Computed values

NbMo2Se4 (space group C2/m); SevenNet-l3i5 (machine-learned potential); lowest optical phonon at the zone centre (negative if imaginary) -37.14 cm⁻¹
GeO6SiTi (space group P2); rigid-ion Morse (force field); lowest optical phonon at the zone centre (negative if imaginary) -36.63 cm⁻¹
Co3LaSi2 (space group P6/mmm); WC; lowest optical phonon at the zone centre (negative if imaginary) 68.86 cm⁻¹
α-cristobalite O2Si, under +0.75% shear between [110] and [001]; non-SCC DFTB (tight binding); lowest optical phonon at the zone centre (negative if imaginary) 32.00 cm⁻¹